At the HSE06 level, a neutral vacancy on the O sublattice in HNiOF in R3m, no. 160 (28-atom cell, from the pure elements) (remark: doubtful: it includes the strain energy of another functional's geometry) shows a formation enthalpy of 3.94 eV.